Calculated properties

## AgAuO [Cmme]
DFT (PBEsol) results
unit-cell parameter a: 6.347 Å
unit-cell parameter b: 7.654 Å
c: 4.236 Å